Computed values

MnCo2Sn (Fm-3m) / r2SCAN / near-Fermi-level density of states (DOS, window half-width ≈ 0.2 eV) 0.433 states/eV per atom / avg. Fermi velocity v_F 4.890 10⁵ m/s / spin polarisation in the vicinity of the Fermi level 16.92 % / largest local magnetic moment (spin contribution) 3.458 Bohr magnetons; vs measured: ordered moment = 4 μB (L2_1, for Mn)
UBi2O6 (P-3m1), ε_biax = +3% in the (0001) plane, all other strains zero / PBEsol / softest optical mode frequency at q = 0 (negative if unstable) 53.44 cm⁻¹ / mean high-frequency relative permittivity 7.872 / long-wavelength refractive index n_∞ averaged over polarisation directions 2.806 / linear birefringence (e-ray index minus o-ray index) -0.086